At the r2SCAN level, Li2Cd2O3 (R-3m) shows an E_form of -1.57 eV/atom.
At the DD-r2SCANH with spin-orbit coupling level, InSiTe3 (No. 162) shows a theoretical VBM–CBM gap of 0.91 eV.
According to r2SCAN+rVV10, the (010) surface of Sillén-type BaBiO2Br (Cmcm) has a valence band maximum below the vacuum level of 6.30 eV.
At the HSE06 level, MgBeSi2P4 (No. 82) shows an E_form of -0.42 eV/atom.
At the r2SCAN level, paolovite (Pd2Sn) shows a compression modulus of 144 GPa.
According to HSE06, Cu2ZnSnS4 (I-4) has a theoretical VBM–CBM gap of 1.34 eV.
According to an optimally tuned hybrid (PBE-based), AgAlP2Se6 (No. 5) has a tuned fraction of short-range exact exchange of 29.8 % and a second central moment of the Wannier function used in the tuning procedure of 3.07 Å².
According to r2SCAN, the (0001) Zr2SnN surface (No. 194) (remark: on the Zr side of (0001), next to Zr) has a final-state energy for H2O dissociation onto adjacent sites (r2SCAN) of -3.84 eV.